DFT results

compound, symmetry, functional, remark, result
V-W-Fe compound VWFe, P4/nmm, DFT-r2SCAN, -, V_zz(Fe) -2.91 ×10²¹ V/m²; asymmetry parameter η of the Fe EFG tensor 0.00
MoNiB, Pnma, DFT-r2SCAN, -, mean net atomic charge of Mo from Bader analysis 0.90 e; mean net atomic charge of Ni from Bader analysis -0.17 e; mean net atomic charge of B from Bader analysis -0.73 e
strontium magnesium platinum silicide (Sr2MgPt4Si3), P-4m2, DFT-r2SCAN, -, DOS at the Fermi level 0.54 per eV per atom
La-Pd-Au-Sn compound La2Pd3AuSn2, P3m1, DFT-r2SCAN, -, wavelength of the dip in R(λ) 460 nm; reflectance at the dip 35 %
strontium gallium molybdenum oxide (SrGaMoO5), C2/c, r2SCAN+U, -, hole effective mass along the c axis 0.97 m_0; hole mass along the b-axis 31 m_0; effective mass of holes normal to the (100) plane 35 m_0
Cu2BeSiTe4, I-42m, r2SCAN+rVV10, -, mean net atomic charge of Cu from Bader analysis 0.18 e; mean net atomic charge of Be from Bader analysis 1.53 e; mean net atomic charge of Si from Bader analysis 0.77 e; mean net atomic charge of Te from Bader analysis -0.67 e
Fe2Cr3O12, P21/c, r2SCAN+U, -, effective mass of holes at 6° to the bc-plane normal 27 m_0; hole mass along the b-axis 30 m_0; hole effective mass at 6 degrees from the crystallographic c direction 47 m_0
Cm(CO3)F, P-62m, DFT-r2SCAN, -, V_zz(C) 3.18 ×10²¹ V/m²; asymmetry parameter η of the C EFG tensor 0.07
Mg-Nb-Ni compound Mg2NbNi9, P4/mmm, DFT-r2SCAN, "metallic, and in good metals electrons carry most of the heat", bulk/shear modulus ratio 1.93; speed of longitudinal sound waves 6.08 km/s; transverse acoustic velocity 3.37 km/s; Debye velocity 3.75 km/s; characteristic Debye temperature Θ 490 K; minimum lattice thermal conductivity 1.4 W/m·K
C6H2O2N2Cl2, P-1, DFT-HSE06, -, calculated lowest direct bandgap 2.55 eV; calculated band gap including spin-orbit coupling 2.49 eV
BaFePuO6, P-31c, DFT-HSE06, -, calculated band gap E_g 2.72 eV
SeF, P1, r2SCAN+rVV10, -, distance to the convex hull 46 meV/atom; E_coh 2.89 eV per atom; density 3.99 g/cm^3
Sr-Ca-Y compound Sr3Ca12Y, P4/mmm, DFT-r2SCAN, -, compression modulus 17 GPa
BaIn2Sn, P21/m, DFT-r2SCAN, -, "real part of the dielectric function at 633 nm 2.6; optical dielectric constant (imaginary part, 633 nm) 24"
Chevrel-phase DyMo6Se8, -, DFT-r2SCAN, -, (ρλ)_max (worst transport axis) 104 ×10⁻¹⁶ Ω m²
Tl3Bi2NpTe6, C2/m, r2SCAN+rVV10 shifted to the HSE06 gap, -, "n (λ = 589 nm, E at 29° to a) 5.49; refractive index at 589 nm in a direction 14° from the b axis 5.51; n(589 nm) at 9° from c 5.73"